Simulation summary

When an O atom (bonded to 3 Ga; 2.99 Å from the defect) at an O vacancy holding one H (charge +1; as H on metal; the missing O was bonded to 3 Ga; nearest metals Ga at 1.7 Å, Ga at 1.9 Å, Ga at 2.5 Å, Ga at 3.1 Å and Ga at 3.5 Å) in Ga2O3 (amorphous) is calculated with HSE06 on r2SCAN geometries (remark: such values missed their lab check; a learned potential made the glass), the C_Q(¹⁷O) is 6.74 MHz.